Calculated properties

When a (110)-oriented tetragonal MnFePtNi surface in P4mm, #99 (7.6 Å slab) is calculated with r2SCAN meta-GGA, the density of states within about 0.2 eV of the Fermi energy is 0.608 states/eV per atom, the spin polarisation of the electronic states near the Fermi level is -37.89 % and the maximum local spin moment is 4.157 μ_B.
We ran optB88-vdW on a two-dimensional crystal of monoclinic HfZrTaSe6 in Cm, #8 (N = 2 layers) and found that its density of states within about 0.2 eV of the Fermi energy is 0.317 states/eV per atom.
When a (100)-oriented orthorhombic IrCoNiSi6 surface in Imm2, #44 (7.6 Å slab) is calculated with DFT (PBE), the density of states within about 0.2 eV of the Fermi energy is 0.440 states/eV per atom.
When a two-dimensional crystal of hexagonal VPBr in P6_3mc, #186 (N = 2 layers) is calculated with DFT-LDA, the density of states within about 0.2 eV of the Fermi energy is 0.977 states/eV per atom, the spin polarisation of the electronic states near the Fermi level is -9.45 % and the maximum local spin moment is 0.263 μ_B.
When a (001)-oriented monoclinic PtPdSi2 surface in P2_1/m, #11 (6.1 Å slab) is calculated with DFT (PBE), the density of states within about 0.2 eV of the Fermi energy is 0.623 states/eV per atom.
When a (001)-oriented tetragonal Cd surface in I4/mmm, #139 (10.1 Å slab) is calculated with DFT-LDA (remark: doubtful), the density of states within about 0.2 eV of the Fermi energy is 0.482 states/eV per atom.
We ran rSCAN on the (110) surface of TaVRu2 in P4/mmm (10.3 Å film) and found that its density of states within about 0.2 eV of the Fermi energy is 0.959 states/eV per atom.
When a (110)-oriented cubic Li2AuGa surface in F-43m, #216 (4.4 Å slab) is calculated with PBE+rVV10L, the density of states within about 0.2 eV of the Fermi energy is 0.237 states/eV per atom.
We ran DFT-LDA on NbPSe in Immm and found that its density of states within about 0.2 eV of the Fermi energy is 0.478 states/eV per atom.
We ran DFT (PBE) on a (100)-oriented orthorhombic TiVO4 surface in Cmmm, #65 (9.8 Å slab) and found that its density of states within about 0.2 eV of the Fermi energy is 0.336 states/eV per atom, its spin polarisation of the electronic states near the Fermi level is 97.95 % and its maximum local spin moment is 0.989 μ_B.
When a sheet of VSnS4 in C2/m (1 layer) is calculated with r2SCAN+rVV10, the density of states within about 0.2 eV of the Fermi energy is 0.304 states/eV per atom, the spin polarisation of the electronic states near the Fermi level is 83.52 % and the maximum local spin moment is 1.159 μ_B.
We ran DFT (PBEsol) on a (100) slab of TaW (ca. 10 Å thick, outermost tantalum exchanged for titanium) and found that its density of states within about 0.2 eV of the Fermi energy is 1.224 states/eV per atom.
When a (10-10)-oriented hexagonal In surface in P6_3/mmc, #194 (11.6 Å slab) is calculated with DFT (PBEsol), the density of states within about 0.2 eV of the Fermi energy is 0.455 states/eV per atom.
We ran DFT (PBEsol) on a (010)-oriented orthorhombic HfZr2CN2 surface in Imm2, #44 (9.1 Å slab) and found that its density of states within about 0.2 eV of the Fermi energy is 0.219 states/eV per atom.
When a (10-11) slab of Sb (with a thickness of about 11 Å) is calculated with DFT (PBE) (remark: doubtful: a label or description may not fit the structure that was computed), the density of states within about 0.2 eV of the Fermi energy is 0.148 states/eV per atom.
When the (100) surface of ZrTiN in Pmn21 (4.8 Å film) is calculated with DFT (PBE), the density of states within about 0.2 eV of the Fermi energy is 1.021 states/eV per atom.